Relaxed structures from a DFT study of a Ge dangling bond (backed by two Ge and one Si) near the interface of SiO2 on relaxed Si0.25Ge0.75(001)

They can include metastable forms and reference structures, such as a clean host or a free molecule. Learned potentials proposed many of the starting structures, and made any amorphous part.

A reaction's end (ClGe70H3O72Si66), relaxed in HSE06:
212
Lattice="11.2212 0 0 0 11.2212 0 0.0683 0.5976 30.4881" pbc="T T T"
O 10.44 5.583 0.093
O 11.167 0.312 0.366
Ge 6.714 1.224 0.483
Ge 1.561 7.228 0.543
O 5.622 9.424 0.481
O 3.662 11.128 0.489
Si 4.784 4.835 0.736
Si 6.668 6.383 0.748
Si 0.999 1.484 0.804
Si 10.101 10.377 0.82
Si 9.586 4.478 0.921
Si 5.928 8.4 1.717
Si 2.803 0.39 1.822
Ge 5.689 2.952 1.93
Ge 8.35 0.19 2.023
Ge 2.896 5.749 1.952
Ge 0.121 8.668 1.976
Ge 11.064 3.034 2.104
Ge 8.298 5.76 2.357
Ge 4.199 1.616 3.342
Ge 4.297 7.294 3.267
Ge 7.08 9.819 3.347
Ge 1.613 10.045 3.32
Ge 1.45 4.365 3.394
Ge 9.88 7.274 3.432
Ge 9.715 1.594 3.513
Ge 7.004 4.197 3.612
Ge 0.047 0.141 4.745
Ge 5.606 11.306 4.695
Si 2.846 2.987 4.792
Ge 0.034 5.783 4.799
Ge 5.56 5.765 4.789
Si 2.927 8.632 4.754
Si 8.503 8.615 4.846
Si 8.445 2.94 4.992
Ge 1.485 7.229 6.131
Ge 7.069 7.17 6.146
Ge 7.007 1.489 6.198
Ge 1.446 1.582 6.153
Si 4.182 4.374 6.184
Si 9.861 4.379 6.214
Si 4.244 9.978 6.164
Si 9.876 9.986 6.181
Ge 5.645 8.597 7.545
Ge 2.857 0.151 7.561
Ge 0.038 2.984 7.576
Ge 5.6 2.968 7.556
Ge 2.827 5.778 7.574
Ge 8.461 5.766 7.585
Ge 0.042 8.599 7.57
Ge 8.476 11.348 7.587
Ge 4.213 1.586 9.016
Ge 9.85 1.578 9.001
Ge 7.057 4.335 8.994
Ge 1.444 4.364 9.012
Ge 4.233 7.202 8.983
Ge 9.837 7.201 9.008
Ge 1.465 9.972 9.015
Ge 7.063 9.955 9.005
Si 2.851 3 10.405
Si 8.478 2.973 10.388
Ge 11.219 5.744 10.407
Ge 5.617 5.757 10.382
Si 2.868 8.587 10.401
Si 8.442 8.591 10.399
Ge 0.034 11.379 10.421
Ge 5.647 11.382 10.406
Si 9.814 9.965 11.743
Ge 1.47 1.615 11.804
Ge 7.09 1.603 11.792
Si 9.825 4.332 11.781
Si 4.218 4.372 11.771
Ge 1.458 7.159 11.761
Ge 7.035 7.185 11.774
Si 4.246 9.967 11.759
Ge 8.428 5.726 13.146
Ge 11.187 8.548 13.089
Ge 11.246 3.015 13.22
Ge 5.663 3.059 13.16
Ge 2.832 5.719 13.207
Ge 5.592 8.577 13.192
Ge 2.916 11.389 13.155
Ge 8.492 11.37 13.183
Ge 1.398 9.962 14.42
Ge 4.346 1.612 14.579
Ge 9.845 1.607 14.636
Ge 9.84 7.094 14.552
Ge 4.141 7.194 14.64
Ge 7.092 9.927 14.578
Ge 1.452 4.349 14.729
Ge 7.003 4.464 14.683
Si 8.514 8.533 15.926
Si 2.663 8.602 15.923
Ge 0.092 11.354 15.946
Si 2.89 2.878 16.039
Si 8.433 3.025 15.987
Ge 5.763 11.375 15.994
Ge 11.243 5.825 16.134
Ge 5.572 5.924 16.14
Ge 3.774 10.381 17.026
Si 2.05 0.872 17.118
Si 10.316 9.52 17.098
Si 7.217 1.561 17.339
Si 0.833 7.842 17.26
Si 4.269 4.301 17.377
Si 7.069 7.392 17.423
Ge 9.914 4.209 17.486
H 10.934 3.163 17.965
O 8.417 0.916 18.288
O 7.764 6.281 18.373
Si 5.548 2.676 18.538
O 3.304 5.083 18.493
O 6.498 8.547 18.455
H 3.977 10.025 18.497
O 9.889 9.953 18.631
O 1.865 0.828 18.776
O 1.016 7.715 18.909
O 4.365 1.618 18.965
Si 8.891 5.505 19.224
Si 9.011 11.09 19.369
Si 2.933 1.603 19.714
O 0.905 5.234 19.652
Si 2.394 4.64 19.757
O 9.951 6.605 19.783
O 2.289 3.06 19.853
O 6.215 3.188 19.919
Si 6.657 9.166 19.945
Si 0.329 6.712 19.978
O 7.712 10.382 20.029
O 9.977 0.614 20.454
O 8.153 4.83 20.505
O 5.214 9.7 20.478
Si 6.709 4.274 20.984
O 5.588 5.436 21.047
O 7.146 8.02 20.995
O 3.191 1.013 21.178
O 2.997 5.144 21.154
O 3.983 7.527 21.275
O 0.665 7.159 21.488
Si 4.231 5.993 21.708
Si 4.429 9.011 21.726
Si 10.57 11.475 21.929
O 3.137 9.849 22.187
O 10.077 9.96 22.161
O 0.958 11.475 22.179
O 6.854 3.511 22.384
Si 2.565 11.361 22.371
Si 6.938 8.012 22.603
O 5.548 8.815 22.907
O 9.901 1.245 23.005
Si 0.509 6.919 23.074
O 6.889 6.501 23.155
O 4.216 5.842 23.315
O 11.031 5.503 23.398
O 8.156 8.694 23.36
Si 9.672 9.161 23.489
O 10.756 8.015 23.724
O 3.109 0.656 23.805
O 1.933 7.014 23.81
Si 6.569 3.068 23.902
O 5.187 2.258 24.044
O 7.709 2.013 24.337
Si 9.318 1.965 24.323
O 9.828 3.472 24.299
Si 3.208 6.311 24.492
Si 10.121 4.998 24.631
Si 7.17 5.943 24.653
O 6.571 4.437 24.788
O 8.769 5.859 24.822
O 9.661 10.094 24.769
Si 4.096 1.393 24.862
O 2.792 5.011 25.338
O 3.932 7.385 25.45
O 9.808 1.246 25.688
O 3.198 2.438 25.694
O 6.527 7.009 25.698
O 4.804 11.603 25.927
O 10.927 5.096 26.017
Si 10.221 10.936 25.984
O 0.611 10.8 26.085
Si 3.196 3.877 26.402
Si 5.194 7.605 26.438
O 5.224 9.173 26.857
O 4.613 4.199 27.099
Si 4.53 10.61 27.196
O 9.582 10.333 27.343
O 2.92 10.495 27.298
Si 1.428 11.031 27.468
O 2.131 3.844 27.59
Si 10.677 5.028 27.599
O 1.305 1.372 27.813
O 5.031 6.716 27.777
O 9.179 5.533 27.964
O 10.905 3.518 28.171
Si 5.209 5.174 28.233
O 0.517 6.051 28.279
Si 1.156 2.857 28.385
O 6.757 4.729 28.377
O 0.652 10.206 28.626
O 5.055 11.188 28.639
Si 10.309 9.761 28.667
O 10.32 8.16 28.818
Si 8.031 5.401 29.093
Si 0.083 7.044 29.477
O 4.483 5.01 29.669
H 7.513 2.367 29.753
O 7.511 6.808 29.755
O 1.571 2.841 29.939
Cl 3.27 8.741 29.94
O 9.53 10.389 29.927
O 8.62 4.451 30.285
Si 5.166 11.386 30.273
